We ran HSE06 on r²SCAN geometries on an O atom (bonded to 1 In, 1 Ga and 2 Zn; 2.99 Å from the defect) at an O vacancy holding one H (charge -1; as H on metal; the missing O was bonded to 2 In and 2 Zn; nearest metals Zn at 1.6 Å, Zn at 2.2 Å, In at 2.3 Å, In at 2.6 Å and Zn at 3.1 Å) in amorphous InGaZnO<sub>4</sub> (remark: such values missed their lab check; a learned potential made the glass; it may ionize in a larger cell; metals trap two of the electrons, and in HSE06 such forms are almost never as stable as charge +1; includes a lasting rearrangement of the glass) and found that its C_Q (e²qQ/h) of ¹⁷O is -3.22 MHz.